Compound; Space group; Theory; Result
AlInCO; P3m1; MACE-MPA-0 (machine-learned potential); lowest optical phonon at the zone centre (negative if imaginary) -48.09 cm⁻¹
WAlCN; P3m1, no. 156; PET-OMat-S (machine-learned potential); lowest optical phonon at the zone centre (negative if imaginary) 114.6 cm⁻¹
MoNbN2; P-6m2, no. 187; PET-MAD-S 1.6 (machine-learned potential); lowest optical phonon at the zone centre (negative if imaginary) 145.0 cm⁻¹
TiCrC2; R-3m; SevenNet-l3i5 (machine-learned potential); lowest optical phonon at the zone centre (negative if imaginary) 135.9 cm⁻¹
PdPtFe2; Pmmm, no. 47; PET-OMat-S (machine-learned potential); lowest optical phonon at the zone centre (negative if imaginary) 102.9 cm⁻¹
Fe2PBr; P4mm, no. 99; PBE+D3(BJ); lowest optical phonon at the zone centre (negative if imaginary) 115.9 cm⁻¹
Ni2CoFe2; I4mm, no. 107; MEAM (force field); lowest optical phonon at the zone centre (negative if imaginary) 97.95 cm⁻¹
InYTe2Cl2; Pc, no. 7; PET-OMat-S+D3(BJ) (machine-learned potential); lowest optical phonon at the zone centre (negative if imaginary) 36.28 cm⁻¹
PdPtTe4; P21/c, no. 14; SevenNet-l3i5 (machine-learned potential); lowest optical phonon at the zone centre (negative if imaginary) 35.16 cm⁻¹
InBi2SbTe6; Cm, no. 8; PET-OMAD-S+D3(BJ) (machine-learned potential); lowest optical phonon at the zone centre (negative if imaginary) 34.45 cm⁻¹
ZnSnSe2; R3m, no. 160; r2SCAN+D3(BJ); lowest optical phonon at the zone centre (negative if imaginary) 38.22 cm⁻¹
Al5Cu3Ni2; Cm, no. 8; PET-OMat-S (machine-learned potential); lowest optical phonon at the zone centre (negative if imaginary) 106.2 cm⁻¹
SnHfSr2O6; I4/m, no. 87; SevenNet-l3i5 (machine-learned potential); lowest optical phonon at the zone centre (negative if imaginary) -85.46 cm⁻¹
CoScTeSe; P3m1, no. 156; PET-OMat-S (machine-learned potential); lowest optical phonon at the zone centre (negative if imaginary) 84.93 cm⁻¹
CrMoW2N4; Cm, no. 8; SevenNet-l3i5 (machine-learned potential); lowest optical phonon at the zone centre (negative if imaginary) 69.72 cm⁻¹
Ti2SiGe; P21/m; PBEsol; lowest optical phonon at the zone centre (negative if imaginary) 89.06 cm⁻¹
Ru4Cu3Al3; C2/m; PET-OMat-S (machine-learned potential); lowest optical phonon at the zone centre (negative if imaginary) 39.95 cm⁻¹
HgCdSTe; P3m1, no. 156; Stillinger-Weber (force field); lowest optical phonon at the zone centre (negative if imaginary) 55.77 cm⁻¹
TaCrC2; R-3m, no. 166; MACE-MPA-0 (machine-learned potential); lowest optical phonon at the zone centre (negative if imaginary) 54.43 cm⁻¹
HfPt2Se5Te; Cm; PBEsol; lowest optical phonon at the zone centre (negative if imaginary) 53.21 cm⁻¹
MgTaNbO6; P-421m; PBEsol; "lowest optical phonon at the zone centre (negative if imaginary) -45.83 cm⁻¹; mean electronic relative permittivity 5.561; long-wavelength refractive index (mean over directions) 2.358; birefringence (extraordinary less ordinary index) 0.101"
CrAgSeTe; R3m, no. 160; LDA; lowest optical phonon at the zone centre (negative if imaginary) 52.93 cm⁻¹
NbTaP2; Pc, no. 7; MACE-MPA-0 (machine-learned potential); lowest optical phonon at the zone centre (negative if imaginary) 97.81 cm⁻¹
NiCo2Mn; Pmm2, no. 25; MEAM (force field); lowest optical phonon at the zone centre (negative if imaginary) 133.9 cm⁻¹
Al4InP3As2; R3m, no. 160; PBE; lowest optical phonon at the zone centre (negative if imaginary) 48.13 cm⁻¹
ScSbSe2Te; R3m, no. 160; PET-OMAD-S+D3(BJ) (machine-learned potential); lowest optical phonon at the zone centre (negative if imaginary) 50.44 cm⁻¹
GaInNAs; P3m1, no. 156; PBEsol; lowest optical phonon at the zone centre (negative if imaginary) 67.25 cm⁻¹
NbZrHfN3; I4mm, no. 107; PET-OMat-S (machine-learned potential); lowest optical phonon at the zone centre (negative if imaginary) 117.6 cm⁻¹
NiPdCo2; R-3m, no. 166; EAM (force field); lowest optical phonon at the zone centre (negative if imaginary) 42.42 cm⁻¹
CoNiCu2; Pmmm; PBEsol; lowest optical phonon at the zone centre (negative if imaginary) 119.2 cm⁻¹
SnGeSeTe; R3m; PET-OMAD-S (machine-learned potential); lowest optical phonon at the zone centre (negative if imaginary) 62.07 cm⁻¹
NbScC2; R-3m, no. 166; PBEsol; lowest optical phonon at the zone centre (negative if imaginary) 210.4 cm⁻¹